{"formula": "YSc2GaC", "sg": "P4/mmm, #123", "xc": "GGA-PBEsol", "elastic constant C33 [GPa]": 226.7, "elastic constant C44 [GPa]": 67.17, "Poisson's ratio (Hill average)": 0.182, "longitudinal speed of sound in a polycrystal [km/s]": 6.712, "transverse speed of sound in a polycrystal [km/s]": 4.185, "elastic Debye temperature [K]": 514.3}
{"formula": "CaY2Ru", "sg": "P4/mmm", "xc": "GGA-PBEsol", "elastic constant C33 [GPa]": 68.17, "elastic constant C44 [GPa]": 18.28, "Poisson's ratio (Hill average)": 0.289, "longitudinal speed of sound in a polycrystal [km/s]": 4.070, "transverse speed of sound in a polycrystal [km/s]": 2.216, "elastic Debye temperature [K]": 244.4}
{"formula": "Ga2SiS", "sg": "I-42d, #122", "xc": "GGA-PBEsol", "elastic constant C33 [GPa]": 102.8, "elastic constant C44 [GPa]": 47.14, "Poisson's ratio (Hill average)": 0.266, "longitudinal speed of sound in a polycrystal [km/s]": 5.466, "transverse speed of sound in a polycrystal [km/s]": 3.086, "elastic Debye temperature [K]": 368.6}
{"formula": "RhCo4Ga5", "sg": "P4/mmm, #123", "xc": "r²SCAN", "remark": "doubtful", "elastic constant C33 [GPa]": 226.8, "elastic constant C44 [GPa]": 112.2, "Poisson's ratio (Hill average)": 0.320, "longitudinal speed of sound in a polycrystal [km/s]": 5.542, "transverse speed of sound in a polycrystal [km/s]": 2.852, "elastic Debye temperature [K]": 415.0}
{"formula": "Pb4Sn3S7", "sg": "R3m", "xc": "GGA-PBEsol", "elastic constant C33 [GPa]": 86.61, "elastic constant C44 [GPa]": 52.03, "Poisson's ratio (Hill average)": 0.265}
{"formula": "Hf2Ta3V2C7", "sg": "R3m, #160", "xc": "GGA-PBEsol", "elastic constant C33 [GPa]": 526.2, "elastic constant C44 [GPa]": 236.4, "Poisson's ratio (Hill average)": 0.222}
{"formula": "Mg2PdSn2", "sg": "I41/amd", "xc": "GGA-PBEsol", "elastic constant C33 [GPa]": 81.13, "elastic constant C44 [GPa]": 45.34, "Poisson's ratio (Hill average)": 0.318, "longitudinal speed of sound in a polycrystal [km/s]": 4.211, "transverse speed of sound in a polycrystal [km/s]": 2.175, "elastic Debye temperature [K]": 261.9}
{"formula": "VCuAl", "sg": "P4/nmm", "xc": "GGA-PBEsol", "elastic constant C33 [GPa]": 241.3, "elastic constant C44 [GPa]": 101.3, "Poisson's ratio (Hill average)": 0.280, "longitudinal speed of sound in a polycrystal [km/s]": 6.543, "transverse speed of sound in a polycrystal [km/s]": 3.618, "elastic Debye temperature [K]": 509.5}
{"formula": "TiRh3In2", "sg": "P4/mmm, #123", "xc": "GGA-PBEsol", "elastic constant C33 [GPa]": 211.4, "elastic constant C44 [GPa]": 83.07, "Poisson's ratio (Hill average)": 0.345, "longitudinal speed of sound in a polycrystal [km/s]": 5.066, "transverse speed of sound in a polycrystal [km/s]": 2.464, "elastic Debye temperature [K]": 329.1}
{"formula": "LaRh2CoGa4", "sg": "R-3m, #166", "xc": "GGA-PBEsol", "elastic constant C33 [GPa]": 157.8, "elastic constant C44 [GPa]": 65.12, "Poisson's ratio (Hill average)": 0.298, "longitudinal speed of sound in a polycrystal [km/s]": 4.833, "transverse speed of sound in a polycrystal [km/s]": 2.592, "elastic Debye temperature [K]": 338.9}
{"formula": "Ti6GaN", "sg": "R-3", "xc": "GGA-PBEsol", "elastic constant C33 [GPa]": 258.9, "elastic constant C44 [GPa]": 57.62, "Poisson's ratio (Hill average)": 0.302, "longitudinal speed of sound in a polycrystal [km/s]": 6.529, "transverse speed of sound in a polycrystal [km/s]": 3.475, "elastic Debye temperature [K]": 470.9}
{"formula": "Pt8Sb", "sg": "I4/mmm", "xc": "GGA-PBEsol", "elastic constant C33 [GPa]": 305.4, "elastic constant C44 [GPa]": 72.31, "Poisson's ratio (Hill average)": 0.400, "longitudinal speed of sound in a polycrystal [km/s]": 4.058, "transverse speed of sound in a polycrystal [km/s]": 1.658, "elastic Debye temperature [K]": 223.9}